First-principles data

substitutional Cl on Ru sites at the RuAl(110)/TiN(111) interface (N-terminated TiN), one solute atom per 1.64 nm², matched at 13:21 surface cells, rotated by 11.3°, TiN strained by 1.7% and -1.2%; DFT (r2SCAN) (remark: not checked against measurements; an idealized interface, with no sites tried inside the TiN; the host has moments that may be an artifact); free-surface segregation energy from a substitutional site in bulk RuAl (negative if bound), solute on the RuAl fracture surface -4.68 eV
Si substituting for Al at the coincidence interface of RuAl(110) with Si-terminated 3C-SiC(111), one solute atom per 1.64 nm², matched at 13:20 surface cells, rotated by 16.1°, SiC strained by 0.8% and -1.3%; DFT (r2SCAN) (remark: not checked against measurements; an idealized interface, with no sites tried inside the SiC; the host has moments that may be an artifact); free-surface segregation energy from a substitutional site in bulk RuAl (negative if bound), solute on the RuAl fracture surface -0.11 eV